[transition-state theory on optB88-vdW//r2SCAN+rVV10 (no better than guessing on published processes)] bare Mo(110) versus amorphous Si2N2O with 1.7 NH2, 3.4 OH and 3.4 NH per nm², initial uptake of MoCl5 with no inhibitor, at 10 Pa precursor (remark: r2SCAN+rVV10 missed its lab check on sticking probabilities; first steps on ideal surfaces, not a film's selectivity; one patch of a glass that a learned potential made; the slab has a lower form; this approach missed its lab check on selectivity; uptake on Mo(110) may be too high): lg of the substrate-to-substrate uptake rate ratio, Mo(110) divided by Si2N2O, T = 250 °C = 0.0, lg of the substrate-to-substrate uptake rate ratio, Mo(110) divided by Si2N2O, T = 400 °C = 0.0, lg of the substrate-to-substrate uptake rate ratio, Mo(110) divided by Si2N2O, T = 550 °C = 0.0